Simulation summary

compound  symmetry  theory  result
Zr6FeAl2  P-62m  r²SCAN  log moment slope with log volume 4.86; hydrostatic bulk modulus 102 GPa
MgRuCuGa  F-43m  r²SCAN  absorption of a small sphere in water (400 to 700 nm) 23 μm²/μm³; absorption of a small sphere in water (700 to 1350 nm) 6.2 μm²/μm³
TaMo  P2_1/m  r²SCAN  interband ε2 (0.5 eV) 62; interband ε2 (0.75 eV) 41; interband ε2 (1 eV) 44; interband ε2 (1.25 eV) 39; interband ε2 (1.5 eV) 30; interband ε2 (2 eV) 24
CsLaCuO3  C2/m  r2SCAN+U  energy above hull 10 meV/atom; density 6.09 g/cm³
Ba2Zn7Ga  P-4m2  r²SCAN  interband ε2 (0.5 eV) 63; interband ε2 (0.75 eV) 35; interband ε2 (1 eV) 32; interband ε2 (1.25 eV) 29; interband ε2 (1.5 eV) 30; interband ε2 (2 eV) 20
YMg14Al  Amm2  r²SCAN  interband ε2 (0.5 eV) 179; interband ε2 (0.75 eV) 114; interband ε2 (1 eV) 74; interband ε2 (1.25 eV) 48; interband ε2 (1.5 eV) 28; interband ε2 (2 eV) 14
colinowensite (BaCuSi2O6)  -  r2SCAN+U  nearest neighbours (Si–O) 1.61 Å; nearest neighbours (Cu–O) 1.93 Å; nearest neighbours (Ba–O) 2.68 Å
(NH4)2NaRh(NO2)6  Fm-3  r²SCAN  mean Bader charge (Na) 0.91 e; mean Bader charge (Rh) 1.18 e; mean Bader charge (N) 0.08 e; mean Bader charge (H) 0.50 e; mean Bader charge (O) -0.56 e
GaSi2Te6  C2/c  r2SCAN+rVV10  nearest neighbours (Si–Te) 2.51 Å; nearest neighbours (Ga–Te) 2.61 Å
LaMnAl4  Pmma  r²SCAN  volume 18.9 Å³/atom
RbSrZnCl5  C2/c  r2SCAN+rVV10  electron effective mass 0.48 m_e
CuGaZrS3  Cmcm  r²SCAN  volume 19.9 Å³/atom
Ca2Cu4AgGe3  P-4m2  r²SCAN  absorption of a small sphere in water (400 to 700 nm) 26 μm²/μm³; absorption of a small sphere in water (700 to 1350 nm) 5.9 μm²/μm³
Ca2LaNi3Pt6  R-3m  r²SCAN  electrons per atom (filled shells, La 5d) 2.2; band centre from the Fermi level (filled shells, La 5d) -3.30 eV; electrons per atom (filled shells, La 4f) 0.2; band centre from the Fermi level (filled shells, La 4f) -2.17 eV; electrons per atom (filled shells, Ni 3d) 8.9; band centre from the Fermi level (filled shells, Ni 3d) -1.54 eV
TlYbI3  Cmcm  r2SCAN+rVV10  nearest neighbours (Yb–I) 3.07 Å; nearest neighbours (Tl–I) 3.44 Å
MgPd4Ag4  I4/mmm  r²SCAN  colour CIELAB (L*) 79; colour CIELAB (a*) 0.00; colour CIELAB (b*) 6; colour CIELAB (C*) 6
Ti2Mn3Al  P6_3/mmc  r²SCAN  mean Bader basin volume (Ti) 11.9 Å³; mean Bader basin volume (Mn) 17.2 Å³; mean Bader basin volume (Al) 12.4 Å³
Eu2SeBr2  P-3m1  r2SCAN+rVV10  band centre from the valence band top (filled shells, Br 4p) -4.67 eV
C12H9ClN2O4  P-1  r2SCAN+rVV10  energy above hull 531 meV/atom; cohesive energy 4.89 eV/atom; density 1.68 g/cm³
VRh6Zn5  Cmmm  r²SCAN  unscreened plasma energy of free electrons 3.96 eV; least unscreened plasma energy over polarisations 3.52 eV; lowest plasmon 18.70 eV; plasmonic quality −ε1/ε2 at 633 nm 0.01; sunlight absorbed by an opaque piece 39 %; daylight through a 10 nm film 16 %
Ca3Ga4Si2  C2/m  r²SCAN  field gradient Vzz (Si) 1.37 ×10²¹ V/m²; field gradient's asymmetry (Si) 0.07
PuFeGeH2  Cmcm  r²SCAN  formation energy -0.43 eV/atom
CaLaBr4  C2/c  r2SCAN+rVV10  reflectance (450 nm) 13 %; reflectance (550 nm) 15 %; reflectance (633 nm) 20 %; reflectance (650 nm) 20 %
LaY2Mg3  P4/mmm  r²SCAN  mean interband ε2 from 800 to 2500 nm 29